With r2SCAN+rVV10, we obtain for the reaction Co(CO)3(NO) → Co(CO)2(NO)* + CO* at a full inhibitor layer of aniline (bound by aniline → C6H6N* + ½ H2; 5.4 per nm²) on Cu(111) (clean surface) (A = 1.48 nm² per cell) (remark: a surface atom is drawn up, over an unknown barrier; an unconfirmed saddle) a transition-state Co–C distance (reacting atoms) of 2.95 Å and a transition-state C–Cu distance (reacting atoms) of 1.83 Å.